Within DFT-LDA, the (100) face of Mg2Pd intermetallic in I4/mcm, no. 140 (6.3-Å-thick slab) is found to have a work function Φ of 3.52 eV.

Within r²SCAN, a (001) film of Fe5Ni6Ge (about 10 Å thick (on the ordered crystal's own axes)) is found to have a work function Φ of 4.67 eV.

A thin film exposing the (10-10) face of magnesium iridium antimonide (Mg2Ir3Sb) (around 8 Å in thickness, indices relative to the ordered structure's axes, outermost Mg exchanged for In) was studied in GGA-PBEsol, where its work function Φ equals 4.55 eV.

A thin film exposing the (11-20) face of CuO2Br (slab thickness of about 9 Å, surface indexed in the ordered cell) was studied in BLYP, where its work function Φ equals 5.59 eV.